Computed values

| Formula | Symmetry | System | Functional | Remark | Result |
|---|---|---|---|---|---|
| WC | P6̄m2 | vacancy-mediated migration of Ti, on W's site, paired with a vacancy of W | r2SCAN | not checked against measurements; activation energies built on it missed their lab check | migration barrier within the (001) plane 3.92 eV; upper-bound activation energy for migration in three dimensions 4.21 eV; energy of the highest solute–vacancy exchange transition state above the lowest-energy solute–vacancy pair 2.19 eV |
| amorphous ZrSiO4 | - | one H2O molecule, at one cell's lowest site, centred 2.28 Å from the nearest atom of the undisturbed glass, closest contact H to O 1.59 Å | r2SCAN+rVV10 | not checked against measurements; a learned potential made the glass; bonds of the glass change; for the intact gas, which may also react with the glass | gas insertion energy E_ins (w.r.t. the free gas, negative for binding) -1.15 eV; zero-point vibrational energy (ZPVE) correction to the solution energy 0.13 eV |